Calculations on a nearest-neighbor Nb<sub>Hf</sub>–H<sub>i</sub> pair in monoclinic hafnia (space group P2<sub>1</sub>/c) (M<sub>tot</sub> = 1 μ_B at q = -1, M<sub>tot</sub> = 2 μ_B at q = -2, metastable state at q = -1) with r2SCAN meta-GGA (remark: the pair isn't bound at some charges; such values missed their lab check) yield a relaxation energy in charge state -1, from the equilibrium geometry of charge state -2 of 0.88 eV, a dimensionless Huang–Rhys coupling constant S for the defect relaxing in charge state -1 from its charge -2 geometry of 17, an effective phonon energy ħΩ in charge state -1, along the -1/-2 configuration coordinate of 46 meV, a relaxation energy in charge state -2, from the equilibrium geometry of charge state -1 of 0.83 eV, a dimensionless Huang–Rhys coupling constant S for the defect relaxing in charge state -2 from its charge -1 geometry of 16 and an effective phonon energy ħΩ in charge state -2, along the -1/-2 configuration coordinate of 43 meV.
With r2SCAN meta-GGA, we obtain for a nearest-neighbor C<sub>Si</sub>–V<sub>O</sub> pair in α-quartz silicon dioxide (space group P3<sub>2</sub>21) (M<sub>tot</sub> = 0 μ_B at q = -2, M<sub>tot</sub> = 1 μ_B at q = -3, metastable state at q = -2) (remark: it has rearranged away from the named sites; an unsure charge correction; such values missed their lab check) a relaxation energy in charge state -2, from the equilibrium geometry of charge state -3 of 2.24 eV.
Calculations on a nearest-neighbor C<sub>Si</sub>–V<sub>Si</sub> pair in 4H-silicon carbide (hk configuration on Si sites, total magnetic moment 3 μ_B for q = -1 and 2 μ_B for q = -2) with DD-r2SCAN (remark: the spin is unsure; such values missed their lab check) yield a relaxation energy in charge state -1, from the equilibrium geometry of charge state -2 of 0.34 eV, a dimensionless Huang–Rhys coupling constant S for the defect relaxing in charge state -1 from its charge -2 geometry of 4.7, an effective phonon energy ħΩ in charge state -1, along the -1/-2 configuration coordinate of 63 meV, a relaxation energy in charge state -2, from the equilibrium geometry of charge state -1 of 0.34 eV, a dimensionless Huang–Rhys coupling constant S for the defect relaxing in charge state -2 from its charge -1 geometry of 4.4 and an effective phonon energy ħΩ in charge state -2, along the -1/-2 configuration coordinate of 68 meV.
Calculations on a vacancy of Ge next to interstitial H in zinc-blende SiGe (space group F-43m) (an ordered alloy, net spin 0 μB at charge -1 and 1 μB at charge -2) with HSE06 hybrid DFT (remark: the same atoms are lower as another defect; the spin is unsure; such values missed their lab check) yield a relaxation energy in charge state -1, from the equilibrium geometry of charge state -2 of 0.19 eV, a dimensionless Huang–Rhys coupling constant S for the defect relaxing in charge state -1 from its charge -2 geometry of 14, an effective phonon energy ħΩ in charge state -1, along the -1/-2 configuration coordinate of 14 meV, a relaxation energy in charge state -2, from the equilibrium geometry of charge state -1 of 0.14 eV, a dimensionless Huang–Rhys coupling constant S for the defect relaxing in charge state -2 from its charge -1 geometry of 13 and an effective phonon energy ħΩ in charge state -2, along the -1/-2 configuration coordinate of 11 meV.
Calculations on Pt on Si's site next to interstitial C in diamond cubic Si (space group Fd-3m) (net spin 1 μB at charge +1 and 0 μB at charge 0, in a metastable form at charge +1) with r2SCAN meta-GGA (remark: the same atoms are lower as another defect; the spin is unsure; such values missed their lab check) yield a relaxation energy in charge state +1, from the equilibrium geometry of charge state 0 of 0.07 eV, a dimensionless Huang–Rhys coupling constant S for the defect relaxing in charge state +1 from its charge 0 geometry of 3.3, an effective phonon energy ħΩ in charge state +1, along the +1/0 configuration coordinate of 20 meV, a relaxation energy in charge state 0, from the equilibrium geometry of charge state +1 of 0.07 eV, a dimensionless Huang–Rhys coupling constant S for the defect relaxing in charge state 0 from its charge +1 geometry of 3.3 and an effective phonon energy ħΩ in charge state 0, along the +1/0 configuration coordinate of 20 meV.
With HSE06 hybrid DFT, we obtain for P on Ge's site next to P on Ge's site in diamond-cubic Ge (space group Fd-3m) (net spin 0 μB at charge +2 and 1 μB at charge +1) (remark: the pair isn't bound at some charges; such values missed their lab check) a relaxation energy in charge state +2, from the equilibrium geometry of charge state +1 of 0.43 eV, a dimensionless Huang–Rhys coupling constant S for the defect relaxing in charge state +2 from its charge +1 geometry of 20, an effective phonon energy ħΩ in charge state +2, along the +2/+1 configuration coordinate of 21 meV and an effective phonon energy ħΩ in charge state +1, along the +2/+1 configuration coordinate of 15 meV.
Calculations on the Ti<sub>La</sub> defect in A-type lanthana (total magnetization (μB): 0 for q = +1, 1 for q = 0) with r2SCAN meta-GGA (remark: from an extrapolated curve; such values missed their lab check) yield a relaxation energy in charge state 0, from the equilibrium geometry of charge state +1 of 1.06 eV and a dimensionless Huang–Rhys coupling constant S for the defect relaxing in charge state 0 from its charge +1 geometry of 28.
Calculations on the Tc<sub>Ge</sub> defect in tetragonal germania (total magnetization (μB): 2 for q = +1, 3 for q = 0) with HISS (remark: such values missed their lab check) yield a relaxation energy in charge state +1, from the equilibrium geometry of charge state 0 of 0.95 eV, a dimensionless Huang–Rhys coupling constant S for the defect relaxing in charge state +1 from its charge 0 geometry of 13, an effective phonon energy ħΩ in charge state +1, along the +1/0 configuration coordinate of 67 meV, a relaxation energy in charge state 0, from the equilibrium geometry of charge state +1 of 1.02 eV, a dimensionless Huang–Rhys coupling constant S for the defect relaxing in charge state 0 from its charge +1 geometry of 14 and an effective phonon energy ħΩ in charge state 0, along the +1/0 configuration coordinate of 68 meV.
Calculations on the Ti<sub>B</sub> defect in zinc-blende boron nitride (total magnetization (μB): 1 for q = 0, 2 for q = -1) with r2SCAN meta-GGA (remark: such values missed their lab check) yield a relaxation energy in charge state 0, from the equilibrium geometry of charge state -1 of 0.43 eV, a dimensionless Huang–Rhys coupling constant S for the defect relaxing in charge state 0 from its charge -1 geometry of 4.2, an effective phonon energy ħΩ in charge state 0, along the 0/-1 configuration coordinate of 85 meV, a relaxation energy in charge state -1, from the equilibrium geometry of charge state 0 of 0.41 eV, a dimensionless Huang–Rhys coupling constant S for the defect relaxing in charge state -1 from its charge 0 geometry of 4.0 and an effective phonon energy ħΩ in charge state -1, along the 0/-1 configuration coordinate of 83 meV.
With DD-r2SCAN, we obtain for a nearest-neighbor F<sub>N</sub>–H<sub>i</sub> pair in gallium(III) nitride (total magnetization (μB): 0 for q = +3, 1 for q = +2) (remark: one charge is never the lowest (negative U); the pair isn't bound at some charges; from an extrapolated curve; such values missed their lab check) a relaxation energy in charge state +2, from the equilibrium geometry of charge state +3 of 1.06 eV.
Calculations on the V<sub>As</sub> defect in zinc-blende boron arsenide (total magnetization (μB): 0 for q = +1, 1 for q = 0) with HSE06 hybrid DFT (remark: the same atoms are lower as another defect; such values missed their lab check) yield a relaxation energy in charge state +1, from the equilibrium geometry of charge state 0 of 0.07 eV, a dimensionless Huang–Rhys coupling constant S for the defect relaxing in charge state +1 from its charge 0 geometry of 2.4, an effective phonon energy ħΩ in charge state +1, along the +1/0 configuration coordinate of 28 meV, a relaxation energy in charge state 0, from the equilibrium geometry of charge state +1 of 0.06 eV, a dimensionless Huang–Rhys coupling constant S for the defect relaxing in charge state 0 from its charge +1 geometry of 2.3 and an effective phonon energy ħΩ in charge state 0, along the +1/0 configuration coordinate of 28 meV.
Calculations on the Cu<sub>Ti</sub> defect in tetragonal STO (total magnetization (μB): 2 for q = -1, 1 for q = -2) with HISS (remark: depends on the cell's size; may include a distortion of the host itself; such values missed their lab check) yield a relaxation energy in charge state -1, from the equilibrium geometry of charge state -2 of 1.05 eV, a dimensionless Huang–Rhys coupling constant S for the defect relaxing in charge state -1 from its charge -2 geometry of 29, an effective phonon energy ħΩ in charge state -1, along the -1/-2 configuration coordinate of 29 meV, a relaxation energy in charge state -2, from the equilibrium geometry of charge state -1 of 1.10 eV, a dimensionless Huang–Rhys coupling constant S for the defect relaxing in charge state -2 from its charge -1 geometry of 29 and an effective phonon energy ħΩ in charge state -2, along the -1/-2 configuration coordinate of 31 meV.